Simulation summary

When Y_Zr-C_O in ordered Hf0.5Zr0.5O2 (space group Pc) (polar orthorhombic phase, Hf and Zr in alternate (001) planes, charge +2, spin 1/2, on the O site with 2 Hf and 2 Zr at a mean 2.19 Å, about C1 symmetry, nucleus: Zr with 6 O at 2.06 to 2.19 Å and 1 C at 2.34 Å, 2.34 Å from the atom with the most spin) is calculated with r2SCAN on HSE06 geometries (remark: the isotropic part is numerically unsure by about 3 MHz; the isotropic part lacks core polarization; in a test radical the isotropic part was over 25% off the all-electron value), the isotropic hyperfine parameter a for zirconium-91 is 0.94 MHz.